compound, symmetry, theory, result
K2CeMgSe4, "P2/m, No. 10", r2SCAN+rVV10, distance to the next valence band 0.09 eV
SbO2F, "C2/c, No. 15", r2SCAN meta-GGA, r2SCAN gap without the coupling 2.25 eV